Computed values

At the rev-vdW-DF2 level, Ta(CH3OH)(CH3O)3(NH) adsorbed on the N-terminated (10-11) surface of ε-TaN (remark: this method missed its lab check) shows a formation energy w.r.t. Ta(s) + CH4(g) + H2O(g) + NH3(g) + H2(g) of -2.84 eV. At the PBEsol ΔSCF on r2SCAN+rVV10 geometries level, a C atom (in C4H10Al; bonded to 2 H, C and Al; one of 2 alike) of reacted AlEt3 (split into C4H10Al (on Cu and O) and C2H5O (with O from the slab, with no bond to the surface)) on bare Cu2O(111) (coverage 0.81 per nm²) (remark: its lab check passed, but had no case like this; another termination may be more stable; the surface is metastable, as it has a lower form; other products may be lower) shows an EB(C 1s) (adsorbate-free surface E_vac = 0, calibrated to one experimental line) of 289.12 eV. According to DFT-r2SCAN, a Ga atom (bonded to 5 O; 4.00 Å from the defect) at an O vacancy (charge +2; the missing O was bonded to 2 In and 1 Ga; nearest metals In at 2.2 Å, In at 2.2 Å, Ga at 2.9 Å, In at 3.1 Å and Ga at 3.2 Å) in amorphous In-Ga oxide (In:Ga = 2:1) (remark: such values missed their lab check; a learned potential made the glass) has a gallium-71 quadrupolar coupling C_Q of -20.6 MHz and an EFG asymmetry parameter η of 0.23. According to DFT-HSE06, the (Mg_C–Vac_C) defect complex in diamond (carbon) (charge -3, spin 1/2, about Ci symmetry, nucleus: Mg with 6 C at 2.05 to 2.07 Å, part of the defect, 2.06 Å from the atom with the most spin) (remark: the isotropic part lacks core polarization) has an isotropic hyperfine constant a(²⁵Mg) of 9.72 MHz and an anisotropic ²⁵Mg hyperfine coupling constant b (A∥ = a + 2b) of -0.23 MHz. According to LAK on r2SCAN geometries, an O atom (bonded to 2 In and 1 Ga; 3.12 Å from the defect) at an O vacancy holding one H (charge +1; as H on metal; the missing O was bonded to 3 In and 1 Ga; nearest metals In at 2.5 Å, In at 2.5 Å, In at 2.7 Å, Ga at 2.7 Å and In at 3.0 Å) in a-InGaO (In:Ga = 1:1) (remark: such values missed their lab check; a learned potential made the glass; includes a lasting rearrangement of the glass; the sign means little, as η is near 1) has an oxygen-17 quadrupolar coupling C_Q of -3.92 MHz. At the PBEsol on HSE06 geometries level, the (In_Si–Co_i) defect complex in Si (elemental silicon) (charge 0, spin 1, about C3v symmetry, nucleus: In with 4 Si at 2.47 to 2.59 Å and 1 Co at 2.57 Å, part of the defect, 2.57 Å from the atom with the most spin) (remark: the isotropic part lacks core polarization) shows an A_iso(¹¹⁵In) of -24.0 MHz and a ¹¹⁵In anisotropic HF coupling A_aniso (A∥ = A_iso + 2A_aniso) of -18.6 MHz. At the harmonic transition-state theory on RPBE//rev-vdW-DF2 level, bond scission in Mo(C6H6)2* to give Mo(C6H6)* and C6H6* on Mo(321) with a pre-existing CO adlayer of density 6.6 nm⁻² (supercell area of 1.67 nm²) (remark: the saddle has no imaginary mode on a rigid slab; a lower path may have been missed; may be too fast, as any rise to the separated fragments isn't counted) shows a log₁₀ of the reaction probability per gas-surface collision at 300 °C, without blocking by the layer of -14.0. According to DFT-r2SCAN, the Σ7 (0001) twist grain boundary in hcp Ti (remark: this method missed its lab check) has a γGB of 0.387 J/m^2 and an interface excess volume per area of 0.07 Å. At the harmonic transition-state theory on rev-vdW-DF2 level, CH2N* → CH2* + N* on the Sc/Si-terminated ScSi(010) surface (lattice constants c < a < b) (remark: this method missed its lab check on barriers) shows a lg(k_fwd/s⁻¹) at 200 °C of 1.0, a lg(k_fwd/s⁻¹) at 300 °C of 3.0, a lg(k_fwd/s⁻¹) at 400 °C of 4.4 and a log10 of the backward rate constant in site⁻¹ s⁻¹ at 300 °C and unit coverages of 3.9. At the HSE06 on r2SCAN geometries level, an O atom (bonded to 2 In and 2 Ga; 3.56 Å from the defect) at an O vacancy (charge +2; the missing O was bonded to 1 In and 2 Ga; nearest metals Ga at 2.1 Å, In at 2.1 Å, Ga at 2.2 Å, Ga at 2.6 Å and Ga at 3.4 Å) in a-InGaO (In:Ga = 1:2) (remark: such values missed their lab check; a learned potential made the glass) shows an oxygen-17 quadrupolar coupling C_Q of 3.33 MHz. At the r2SCAN with HSE06 band edges level, interstitial Ta in Al7BN8 (Cm) (an ordered alloy) (remark: a lower state may be missing; spin-orbit coupling matters here, and is left out; less sure for a partly filled d or f shell; the host's gap may be too narrow) shows an ε(-/0) − Ev of 3.14 eV and an Ec − ε(-/0) of 1.95 eV. According to ωB97M-V/SMD//B3LYP-D4, the first intermediate in the aqueous cleavage of the Ge-H bond of GeH2(GeH3)-H (a cluster model of germanium) by NH2O⁻ (3 further explicit waters, etchant at 1 mol/L, associative path; at this point: adduct) has a Ge-H Wiberg bond order (bond to the leaving group) of 0.76, an IAO partial charge of the central Ge of 0.39 e, a partial charge on the leaving hydrogen from intrinsic atomic orbital analysis of -0.26 e and a Wiberg index of the Ge–O bond just formed of 0.27.